Compound  System  Theory  Interatomic distance d_N–Si from the defect N, averaged over 2 adjacent Si atoms [Å]
α-quartz silicon(IV) oxide  N at the O position (NO), charge state -1, C1 symmetry  PBEsol at r²SCAN's lattice  1.625